Calculated properties

Calculations on the gas-phase ion-pair formation e⁻ + RhCp(CO)(CNMe) → RhCp(CO)⁺ + CNMe⁻ (as loosely held pieces) + e⁻ (CNMe: methyl isocyanide) with ωB97M-V//ωB97X-D3(BJ) (remark: not checked against measurements; far from the other functionals) yield a thermochemical threshold energy at 0 K of 9.17 eV. With PBEsol on r2SCAN geometries, we obtain for Sn_i in amorphous Al<sub>2</sub>O<sub>3</sub> (averaged over the lowest-energy site in each cell) (remark: not checked against measurements; a learned potential made the glass; this method may prefer other sites) a transition level above valence band (+4/+2) of 0.43 eV and a transition level above valence band (+2/0) of 2.80 eV. Calculations on the fcc Al(111) / 8 N atoms per nm² / fcc Al(111) junction (listed from the bottom up, close-packed rows parallel, the two leads aligned) with r2SCAN (remark: an idealized interface) yield a shortest N-Al distance of 1.84 Å. With PBE0-D3(BJ)//ωB97X-D3(BJ), we obtain for the product complex of the gas-phase ligand exchange MoO2F2 + AlCl3 → MoO2ClF + AlCl2F (singlet) (remark: not checked against measurements) an enthalpy at 298 K relative to the separated reactants of -128.6 kJ/mol. Calculations on the etch step (*O)3SiCl + HF(g) → (*O)3SiF + HCl(g) (HF replacing Cl) on α-cristobalite SiO2(101) with 4.9 single silanols per nm² (1.63 nm² cell) with RPBE//r2SCAN+rVV10 (remark: r2SCAN+rVV10 missed its lab check on barriers; a higher saddle may lie on the way) yield an activation barrier (from the adsorbed state) of 1.80 eV, a transition-state energy (relative to the separated reactants) of 1.39 eV and a reverse barrier (from the adsorbed products) of 2.05 eV. With r2SCAN-D4//PBE0-D3(BJ), we obtain for the gas-phase reaction La(iPr-fmd)3 + H2O → La(OH)(iPr-fmd)2 + HiPr-fmd (iPr-fmd: N,N'-diisopropylformamidinato) (remark: not checked against measurements; the saddle lies below the separated products; the reactants first form a complex; the barrier from the reactants' complex may be much higher) an activation enthalpy at 298 K (one step, from separated reactants) of -69.8 kJ/mol. Calculations on a Ga atom (with a share of the trapped electrons; neighbours O at 1.86, 1.88 and 1.98 Å; nearest metal Ga at 2.38 Å; 1.7 Å from the defect) at an O vacancy holding one H (charge -1; as H on metal; the missing O was bonded to 2 Ga and 2 Zn; nearest metals Ga at 1.4 Å, Ga at 1.7 Å, Ga at 2.1 Å, Ga at 3.0 Å and Ga at 3.6 Å) in a-GaZnO (Ga:Zn = 5:1) with r2SCAN (remark: not checked against measurements; a learned potential made the glass; metals trap two of the electrons, and in HSE06 such forms are almost never as stable as charge +1; without the cell's charged background, about 0.2 eV higher per unit of positive charge; with the core hole its sign may differ) yield an initial-state Ga 1s binding-energy shift (relative to its element's mean in the defect-free film) of -0.10 eV and an initial-state Ga 1s binding-energy shift (relative to the same atom without the defect) of -0.40 eV. With optB88-vdW//rev-vdW-DF2, we obtain for CCCCC* → CCCC* + C* on Si-terminated TaSi<sub>2</sub>(10-12) (remark: not checked against measurements; the surface itself rearranges) a reaction energy (each species adsorbed separately) of -0.47 eV. Calculations on the reaction Si-H + HCl → Si-Cl + H2 of one molecule with one Si-H bond in Si<sub>40</sub>C<sub>44</sub>H<sub>60</sub> model of a-SiC:H at 42 at% H (attack at Si bearing 1 H and 3 C, leaving H attached to 1 Si, at one 1.49 Å bond selected for a low-energy TS) with r2SCAN+rVV10 (remark: barely checked against measurements; the glass is a bond-switching model; probably about 0.2 eV too low, to judge by coupled cluster on molecules) yield a transition-state energy (relative to the free gas and the empty glass) of 0.70 eV and an activation barrier (from the molecule's lowest state beside the bond) of 0.88 eV. Calculations on the reaction Mo(NtBu)2(NMe2)2 → Mo(NtBu)2(NMe2)* + NMe2* (Mo(NtBu)2(NMe2)2 = bis(tert-butylimido)bis(dimethylamido)molybdenum) at a full inhibitor layer of 3-hexyne (bound by hexyne → C6H9* + ½ H2; 3.4 per nm²) on bare (110) face of tungsten (1.48 nm² slab cell, gas phase at 10 Pa) with transition-state theory on r2SCAN+rVV10 (remark: not checked against measurements; a higher saddle may lie on the way; a product has no bond to the surface, and might desorb; the product can fall back, so it assumes a further step that takes 1 s; with estimated vibrations) yield a log10 of the net rate per site in s⁻¹, ignoring competing reactions (150 °C) of -46.4, a log10 of the net rate per site in s⁻¹, ignoring competing reactions (250 °C) of -41.3 and a log10 of the net rate per site in s⁻¹, ignoring competing reactions (350 °C) of -37.8. With PBEsol on r2SCAN geometries, we obtain for the mean line of the regular O atoms 3 to 5.5 Å from the metal in the amorphous Al2O3 in a stack of amorphous Al<sub>2</sub>O<sub>3</sub> capacitor with TaN(001) electrodes and 4.8 excess O atoms per nm² (remark: one small model of the interface; the stack has a lower, rebuilt form) a standard deviation over atoms of the initial-state O 1s shift of 0.50 eV. With ωB97M-V//ωB97X-D3(BJ), we obtain for gaseous AlBrI (name: bromoiodoaluminium) an adiabatic ionization energy of 7.31 eV. Calculations on the gas-phase reaction AlH(CH3)Br → AlHBr + CH3 with a collision-limit estimate on CCSD(T)//PBE0-D3(BJ) with Lindemann falloff (remark: not checked against measurements) yield a log10 of an upper bound on the rate constant in s⁻¹ (300 °C, in 100 Pa of N2) of -14.1. With rev-vdW-DF2, we obtain for an adlayer of MoCp on Mo(111) (1.55 nm² surface supercell) (remark: not checked against measurements; at best metastable in rev-vdW-DF2; a forced packing, past saturation; lies above a mixture of thinner and denser layers in rev-vdW-DF2) a mean formation energy per adsorbate (5.2 per nm², against Mo(s), CH4(g) and H2(g)) of 5.36 eV. Calculations on La in place of Hf at the 180° domain wall on (100) in polar orthorhombic (Pca21) HfO2 (with the tetragonal pattern reversed and the polar layers in register, charge -1, defect at (0, 0, 0) of the non-polar parent's cell, one defect per 51 Å² of wall, wall moving with oxygen crossing the cation plane) with LDA on r2SCAN+rVV10 geometries (remark: not checked against measurements) yield a barrier for the same area of wall without the defect of 0.124 eV. Calculations on a surface Zn atom (bonded to 3 O, and to Br of the adsorbate; 1.4 Å below the adsorbate-free surface's top heavy atom; one of 2 alike) beside reacted HBr (split into Br (on Zn) and H (on O)) on hydroxyl-terminated wurtzite ZnO(0001) with bridging OH at a surface density of 5.6 nm⁻² (adsorption density 0.92 nm⁻²) with PBEsol ΔSCF on r2SCAN+rVV10 geometries (remark: its lab check passed, but had no case like this; the slab has an unscreened polarization field; the slab's own field lowers the top's lines by roughly 0.2 eV against the substrate's; its calibration, in a metal, may not carry over; other products may be lower) yield a core-level Zn 2p3/2 binding energy (from the vacuum level of the adsorbate-free surface, calibrated to one measured line) of 1024.52 eV. With r2SCAN+rVV10, we obtain for an interstitial proton bonded to oxygen at a (10-10)-oriented 180° domain wall of wurtzite ZnO (IDB*-type inversion domain wall (zigzag), defect in the +1 charge state, areal defect density 1/101 Å⁻²) (remark: not checked against measurements; the defect partly reverses its neighbours; uncorrected for its images' field, which can attract the wall) a binding energy to the wall (positive if they attract) of 0.403 eV and a size of its energy difference between the two domains of 0.000 eV. With optB88-vdW//rev-vdW-DF2, we obtain for HCOOH adsorbed on Ru(10-11) (remark: the same calculation in rev-vdW-DF2 missed its lab check on binding energies) a harmonic free energy of adsorption at 10 Pa (200 °C) of 0.27 eV, a harmonic free energy of adsorption at 10 Pa (300 °C) of 0.55 eV and a harmonic free energy of adsorption at 10 Pa (400 °C) of 0.82 eV. With r2SCAN, we obtain for Mo on Ga's site in beta-Ga2O3 [C2/m] (on the 4i site with 4 O neighbours at a mean 1.85 Å) a Bader charge of the Mo atom (defect charge +3) of 2.77 e, a Bader charge of the Mo atom (defect charge +2) of 2.52 e and a Bader charge of the Mo atom (defect charge +1) of 2.22 e. Calculations on a Cl atom (in AlCl2; bonded to Al) of reacted AlCl3 (split into AlCl2 (on Rh) and Cl (on Rh)) on adsorbate-free Rh (111) facet (adsorption density 1.01 nm⁻²) with PBEsol ΔSCF on r2SCAN+rVV10 geometries (remark: not checked against measurements; other products may be lower) yield a core-level Cl 2p3/2 binding-energy shift (relative to Cl bonded to Al in gaseous AlCl3, after adding the adsorbate-free surface's work function) of -2.73 eV. Calculations on the Li + Ar system (two neutral atoms in free space) (lowest-lying state found, central collision (b = 0), energy in the centre-of-mass frame) with scalar-relativistic PBE0 (remark: not checked against measurements) yield a distance of closest approach (at 1000 eV) of 0.2376 Å and a distance of closest approach (at 3000 eV) of 0.1243 Å. Calculations on the reaction EtCpH* → (EtCp)* + H* on Al/Ni-terminated NiAl(110) (EtCpH: 1-ethylcyclopentadiene) with rev-vdW-DF2 (remark: not checked against measurements) yield a reaction energy (each species adsorbed separately) of -0.20 eV. With transition-state theory on r2SCAN+rVV10, we obtain for AsH3 adsorbed on Si(100)-(2×1), with one H on each dimer atom (1.18 nm² cell, gas at 10 Pa) (remark: not checked against measurements) a log10 of the equilibrium fractional coverage by the intact molecule, ignoring reactions (250 °C) of -9.2. Calculations on the reaction MoCl<sub>4</sub>(g) + SiHCl<sub>3</sub>(g) → Mo(SiCl<sub>3</sub>)Cl<sub>3</sub>(g) + HCl(g) with ωB97M-V//ωB97X-D3(BJ) (ωB97X-V for some structures) yield a Eckart tunneling factor at the highest transition state (100 °C) of 1.6, a Eckart tunneling factor at the highest transition state (200 °C) of 1.3, a Eckart tunneling factor at the highest transition state (300 °C) of 1.2 and a Eckart tunneling factor at the highest transition state (400 °C) of 1.2. With ωB97M-V//ωB97X-D3(BJ), we obtain for bond cleavage in gaseous IrOF<sub>3</sub>⁻ yielding IrF<sub>3</sub>⁻ and a neutral O atom (remark: not checked against measurements; unsure, as CCSD(T) disagrees; a ground state's spin is unsure) a dissociation energy at 0 K of 4.96 eV. With PBEsol, we obtain for random substitution of silicon by carbon in cobalt monosilicide [#198] (6.2 defects per 100 lattice sites, i.e. 12% of the Si sublattice) a density of states at the Fermi level of 0.24 states/(eV atom). With transition-state theory on r2SCAN+rVV10, we obtain for the etch step (*Si)2(*SiH)GeH + HF(g) → (*Si)2GeHF + *SiH2 (HF breaking the Ge-Si dimer bond) on Si<sub>0.5</sub>Ge<sub>0.5</sub>(100)-(2×1) surface, each dimer atom capped by one H (one Ge at the site coordinated before the step to H at 1.54 Å and Si at 2.40, 2.41 and 2.44 Å, 1.22 nm² simulation cell) (remark: this method missed its lab check on barriers; one random arrangement of the alloy) a log10 of the rate of crossing the barrier in s⁻¹ (from the gas at 1 Torr, per free site, 25 °C) of -19.5, a log10 of the rate of crossing the barrier in s⁻¹ (from the gas at 1 Torr, per free site, 250 °C) of -9.7, a log10 of the rate of crossing the barrier in s⁻¹ (from the gas at 1 Torr, per free site, 600 °C) of -4.3 and a log10 of the rate constant of crossing the barrier in s⁻¹ (from the adsorbed state, 25 °C) of -13.2. With ωB97X-D3(BJ) (ωB97X-V for some structures), we obtain for the homogeneous gas reaction in which Ru(C<sub>6</sub>H<sub>6</sub>) oxidatively adds H<sub>2</sub>O to afford RuH(C<sub>6</sub>H<sub>6</sub>)(OH) an activation entropy at 298 K and 1 bar (from separated reactants, singlet path) of -137.2 J/(mol K) and a zero-point contribution to the activation enthalpy (from separated reactants, singlet path) of -2.1 kJ/mol. Calculations on the reaction Ir(CH2CHCH2)3(g) + 51/2 H2O2(g) → Ir(s) + 9 CO2(g) + 33 H2O(g) with r2SCAN+rVV10//rev-vdW-DF2 (remark: this method missed its lab check, putting depositions too far uphill) yield an electronic reaction energy of -83.48 eV, a reaction free energy with each gas at 1 bar (200 °C) of -93.96 eV, a reaction free energy with each gas at 1 bar (300 °C) of -96.04 eV and a reaction free energy with each gas at 1 bar (400 °C) of -98.06 eV. Calculations on an O atom (bonded to 3 In; 3.60 Å from the defect) at interstitial H (charge -1; as a hydroxyl; nearest metals Ga at 2.4 Å, In at 2.7 Å, Ga at 2.7 Å, In at 2.9 Å and Ga at 3.2 Å) in a-InGaZnO<sub>4</sub> cooled at a rate of 3 × 10¹² K/s with LAK on r2SCAN geometries (remark: such values missed their lab check; a learned potential made the glass; it may ionize in a larger cell; metals trap two of the electrons, and in HSE06 such forms are almost never as stable as charge +1) yield a quadrupole coupling C_Q of ¹⁷O of 4.72 MHz. With HSE06, we obtain for HfO<sub>2</sub>:Ce (3.12 cat%) in the monoclinic P21/c phase (zero stress, one Hf<sub>31</sub>CeO<sub>64</sub> special quasirandom structure (SQS)) (remark: not checked against measurements) a shortest edge of the pseudocubic cell of 5.142 Å, a middle edge of the pseudocubic cell of 5.183 Å and a longest edge of the pseudocubic cell of 5.316 Å. With LDA, we obtain for anatase TiO<sub>2</sub>:Lu (2 Lu replacing Ti, 1 O vacancy, 16-formula-unit cell) (lowest arrangement found, stress-free, space group Pm, the ideal anatase cell's axes a ≤ b, single domain at 0 K and fixed strain) (remark: the same calculation in r2SCAN+rVV10 missed its lab check; functionals disagree on whether it's polar; the cell is polar, so this may be a frozen ferroelectric's response) a permittivity between fields of ±1 MV/cm (along a) of 57.7, a polarization induced by 1 MV/cm (along a) of 5.02 μC/cm² and an energy density stored at 1 MV/cm (along a) of 2.27 J/cm³.